crystal & system & theory & result \\
\hline
gaseous Si3Cl8⁻ & doublet, anion of: octachlorotrisilane & ωB97X-D3(BJ) & r_min(Si–Cl bond) 2.073 angstrom; max. Si-Cl bond distance 2.103 angstrom; d(Si–Si) 2.359 angstrom \\
gaseous CH2(SiCl3)2⁻ & doublet, anion of: bis(trichlorosilyl)methane & ωB97X-D3(BJ) & r_min(Si–Cl bond) 2.039 angstrom; max. Si-Cl bond distance 2.259 angstrom; r_min(C–Si bond) 1.824 angstrom; max. C-Si bond distance 1.903 angstrom; C-H bond distance 1.092 angstrom \\
gaseous (SiCl3)2O⁺ & doublet, cation of: hexachlorodisiloxane & ωB97X-D3(BJ) & r_min(Si–Cl bond) 1.979 angstrom; max. Si-Cl bond distance 2.150 angstrom; Si-O bond distance 1.615 angstrom \\